Isopropoxodimethylaluminium adsorbed on a full inhibitor layer of bis(dimethylamino)dimethylsilane (bound by SiMe2(NMe2)2 + H* → SiC4H12N* + C2H7N; 2.1 per nm²) on amorphous SiO2 film surface with an areal OH density of 4.1/nm² (supercell area of 1.45 nm²) was studied in HSE06-D3(BJ)//r2SCAN+rVV10 (remark: not checked against measurements; one patch of a glass that a learned potential made; the slab has a lower form), where its adsorption energy for molecular (undissociated) adsorption, negative if favourable equals -1.37 eV.

MoCl5 adsorbed on a full inhibitor layer of (dimethylamino)trimethylsilane (bound by SiMe3(NMe2) + H* → SiC3H9* + C2H7N; 2.5 per nm²), less one molecule per cell, on amorphous HfO2 film surface with an areal OH density of 6.7/nm² (supercell area of 1.19 nm²) was studied in r2SCAN+rVV10 (remark: not checked against measurements; includes a rearrangement of the surface; one patch of a glass that a learned potential made), where its adsorption energy for molecular (undissociated) adsorption, negative if favourable equals -2.24 eV.

Tetrakis(dimethylamido)hafnium adsorbed on a full inhibitor layer of butylphosphonic acid (bound by BuPO3H2 → PC4H10O3* + ½ H2; 5.7 per nm²), less one molecule per cell, on clean (0001) surface of ruthenium (supercell area of 1.57 nm²) was studied in rev-vdW-DF2//r2SCAN+rVV10 (remark: not checked against measurements; the reference layer relaxed to a lower form), where its adsorption energy for molecular (undissociated) adsorption, negative if favourable equals -0.55 eV.

Within r2SCAN+rVV10, tricarbonyl(cycloheptatriene)molybdenum adsorbed on a full inhibitor layer of acetylacetone (enol) (bound by Hacac → C5H7O2* + ½ H2; 2.7 per nm²) on bare W(110) (1.48 nm² cell) (remark: not checked against measurements) is found to have an adsorption energy for molecular (undissociated) adsorption, negative if favourable of -0.66 eV.